Computed values

[DFT (PBEsol)] Pb5S2Se2Te (space group Amm2, #38): total energy minus that of the I4mm configuration in which 60% of pairs are unlike = 0.002 meV/atom